First-principles data

MoB2O6 (space group P1, triclinic)
functional: r²SCAN
formation energy with respect to competing phases: 41 meV per atom

In2SnO2 (space group P-3, trigonal)
functional: r2SCAN+rVV10
formation energy with respect to competing phases: 87 meV per atom
cohesive energy (E_coh): 4.08 eV/atom